DFT results

| crystal | space group | method | remark | result | experiment |
|---|---|---|---|---|---|
| Li3BiS3 | P21/m | HSE06 | - | calculated minimum direct band gap 1.25 eV | - |
| tetragonal LuMg4O4N | #139 | HSE06 | - | calculated minimum direct band gap 1.88 eV; crystal density 5.53 g/cm^3; energy relative to the most stable decomposition products 102 meV per atom | - |
| SnO | C2/c | HSE06 | - | calculated minimum direct band gap 1.55 eV | SnO (P4/nmm): smallest direct gap = 2.27 eV |
| orthorhombic La4AuO4I3 | #38 | HSE06 | - | calculated minimum direct band gap 3.39 eV | - |
| tetragonal Ba2ZnI2Cl4 | #139 | r2SCAN+rVV10 | - | calculated minimum direct band gap 3.15 eV | - |
| rhombohedral Cs2BiReO6 | #160 | r2SCAN | - | calculated minimum direct band gap 2.54 eV | - |
| tetragonal YOS | #139 | HSE06 | - | calculated minimum direct band gap 3.11 eV | - |
| rhombohedral K2MgSnI6 | #146 | r2SCAN+rVV10 | - | calculated minimum direct band gap 2.68 eV | - |
| double perovskite Ba2YSbO6 | - | HSE06 | - | calculated minimum direct band gap 5.83 eV; crystal density 6.48 g/cm^3; energy relative to the most stable decomposition products -95 meV per atom | - |
| monoclinic BaHAsO3 | #11 | HSE06 | - | calculated minimum direct band gap 5.07 eV | - |
| monoclinic Al2TeS4 | #12 | HSE06 | - | calculated minimum direct band gap 2.34 eV | - |
| monoclinic KH4ClF4 | #3 | HSE06 | - | calculated minimum direct band gap 7.44 eV | - |
| montroydite (HgO) | - | HSE06 | - | calculated minimum direct band gap 2.96 eV | - |
| tetragonal Nd4Ti4O9Se5 | #123 | HSE06 | 4f levels left out | calculated minimum direct band gap 1.28 eV | - |
| InSCl | Pmmn | HSE06+D3 | - | calculated minimum direct band gap 2.72 eV; crystal density 4.37 g/cm^3 | - |
| tetragonal SrH2 | #129 | HSE06 | - | calculated minimum direct band gap 4.79 eV; crystal density 3.27 g/cm^3; energy relative to the most stable decomposition products 29 meV per atom | SrH2 (distorted PbCl2 type, Pnma): density = 3.27 g/cm³ |
| triclinic GeBr5Cl | #1 | r2SCAN+rVV10 | - | calculated minimum direct band gap 2.50 eV | - |
| trigonal MgBe2P2 | #164 | HSE06 | - | calculated minimum direct band gap 3.51 eV | - |
| rhombohedral MgMn2F6 | #146 | r2SCAN+U | - | calculated minimum direct band gap 4.28 eV | - |
| cubic LiCaRhH6 | #216 | HSE06 | - | calculated minimum direct band gap 4.77 eV | - |
| cubic NaAsF6 | #225 | HSE06 | - | calculated minimum direct band gap 8.11 eV | - |
| ZnGa2AsP2H3Se | Cmc21 | HSE06 | - | calculated minimum direct band gap 2.44 eV; crystal density 3.81 g/cm^3; energy relative to the most stable decomposition products 61 meV per atom | - |
| cubic CaO2 | #205 | HSE06 | - | calculated minimum direct band gap 5.74 eV | - |
| Na2SnI4 | Fmmm | r2SCAN | - | calculated minimum direct band gap 2.22 eV | - |